Crystal & Space group & Case & Theory & Result \\
\hline
orthorhombic Ga$_{5}$Sc$_{4}$Ca & Cmcm & - & PBE & net spin moment 0.00 μB/atom \\
Tl3AlF6 & I4/m & (001) surface & r²SCAN+rVV10 & surface energy per unit area 0.39 J/m^2 \\